Calculated properties

## TaMoC₂ (space group P6̄m2), +4.5% shear, axes [0001] and [112̄0]
MN15-L results
density of states within about 0.2 eV of the Fermi energy: 0.479 states/eV per atom
mean Fermi velocity ⟨vF⟩: 3.817 10⁵ m/s

## CS2 (space group P-3m1)
rVV10 results
density of states within about 0.2 eV of the Fermi energy: 0.429 states/eV per atom
mean Fermi velocity ⟨vF⟩: 6.402 10⁵ m/s
ΔE (vs. Cmce phase): 1212 meV atom⁻¹

## Ti2CoAl5 (space group C2/m)
LAK results
density of states within about 0.2 eV of the Fermi energy: 0.544 states/eV per atom

## Zr₂CrAg (space group P4/mmm), +2% (001) biaxial strain
vdW-DF-cx results
density of states within about 0.2 eV of the Fermi energy: 1.068 states/eV per atom
mean Fermi velocity ⟨vF⟩: 2.923 10⁵ m/s

## Ag₃Sb₂ (space group Ibam)
BEEF-vdW results
density of states within about 0.2 eV of the Fermi energy: 0.427 states/eV per atom

## HfAg₃ (space group P4/nmm)
LAK results
density of states within about 0.2 eV of the Fermi energy: 0.387 states/eV per atom

## NbRhCo₄ (space group F4̄3m), UUDD spin arrangement
AM05 results
density of states within about 0.2 eV of the Fermi energy: 2.321 states/eV per atom
maximum spin magnetic moment on a single atom: 0.012 μB
ΔE with respect to the parallel-spin start: 63.52 meV per Co atom

## La4Zn2Mg (space group R-3m)
WC results
density of states within about 0.2 eV of the Fermi energy: 1.247 states/eV per atom